First-principles data

With PBEsol, we obtain for Na2TaVSe4 [P-6m2] a mean atomic volume of 19.2 A^3/atom.